First-principles data

| crystal | space group | theory | energy of mixing ΔE_mix (reference states: ZrPd₂Sn and ZrAg₂Sn, both in space group Fm3̄m) [meV per atom] |
|---|---|---|---|
| ZrAgPdSn | F-43m | MACE-MPA-0 (machine-learned potential) | -25.34 |